According to LDA, AlGa (space group P4/mmm) (at 4 GPa) has a lowest optical-branch frequency at the BZ center (negative for an imaginary mode) of 129.5 cm^-1. At the PET-OMat-S (machine-learned potential) level, FeCoPd2B2 (space group Fmm2) shows a lowest optical-branch frequency at the BZ center (negative for an imaginary mode) of -191.5 cm^-1. According to PET-OMat-S (machine-learned potential), RuNiAl2 (space group P4/mmm) (+3% biaxial strain in the (001) plane) has a lowest optical-branch frequency at the BZ center (negative for an imaginary mode) of 141.9 cm^-1. At the SevenNet-l3i5 (machine-learned potential) level, AlBN2 (space group R3m) (+2% biaxial strain parallel to (0001)) shows a lowest optical-branch frequency at the BZ center (negative for an imaginary mode) of 278.7 cm^-1. According to PBEsol, SnSiO4 (space group P21212) has a lowest optical-branch frequency at the BZ center (negative for an imaginary mode) of 169.9 cm^-1, a mean electronic dielectric constant ε∞ of 4.146 and a n∞ (orientational average) of 2.036. According to PET-OMat-S (machine-learned potential), MgPdZn2 (space group Fm-3m) has a lowest optical-branch frequency at the BZ center (negative for an imaginary mode) of 120.2 cm^-1. At the PET-OMat-S (machine-learned potential) level, BaFe2TiO6 (space group P4/mmm) shows a lowest optical-branch frequency at the BZ center (negative for an imaginary mode) of -328.8 cm^-1. According to PBE, CaMgCl4 (space group P4/mmm) has a lowest optical-branch frequency at the BZ center (negative for an imaginary mode) of -88.04 cm^-1. According to PBE, sodium tantalate (NaTaO3) (space group Cmcm) has a lowest optical-branch frequency at the BZ center (negative for an imaginary mode) of 22.15 cm^-1, a mean electronic dielectric constant ε∞ of 2.852 and a n∞ (orientational average) of 1.689. According to PBE, GeSi3 (space group Pmn21) has a lowest optical-branch frequency at the BZ center (negative for an imaginary mode) of 98.73 cm^-1. According to PBEsol, Sr2ZnN2 (space group I4/mmm) (-2% biaxial strain in the (100) plane) has a lowest optical-branch frequency at the BZ center (negative for an imaginary mode) of 104.4 cm^-1. At the r2SCAN level, Al3NPAs (space group Imm2) shows a lowest optical-branch frequency at the BZ center (negative for an imaginary mode) of 114.3 cm^-1.